DFT (r2SCAN) run on Eu2AgMg [No. 38] (remark: doubtful: it relaxed to a cell whose proportions differ from the given one's by over 8%) finished: lowest optical phonon at the zone centre (negative if imaginary) = 61.21 cm⁻¹
DFT (r2SCAN) run on TaMo2N [C2/m] finished: lowest optical phonon at the zone centre (negative if imaginary) = 125.0 cm⁻¹
PET-OMAD-S (machine-learned potential) run on VAu [No. 51], constrained to the VPt lattice finished: lowest optical phonon at the zone centre (negative if imaginary) = 99.48 cm⁻¹
PET-OMat-S (machine-learned potential) run on L12 Fe3Ga [No. 221], (001) in-plane biaxial strain of +2%, no out-of-plane cell relaxation finished: lowest optical phonon at the zone centre (negative if imaginary) = 169.7 cm⁻¹
DFT (r2SCAN) run on RbCaSbI6 [No. 149], under biaxial strain of +0.75% in the (0001) plane finished: lowest optical phonon at the zone centre (negative if imaginary) = 16.18 cm⁻¹
hybrid DFT (HSE06) run on NaBeP [No. 187] finished: lowest optical phonon at the zone centre (negative if imaginary) = 147.0 cm⁻¹
hybrid DFT (HSE06) run on TiRuAl4 [No. 65] finished: lowest optical phonon at the zone centre (negative if imaginary) = 74.17 cm⁻¹
DFT (r2SCAN) run on Sn2Ge7Si3 [P3m1] finished: lowest optical phonon at the zone centre (negative if imaginary) = 38.54 cm⁻¹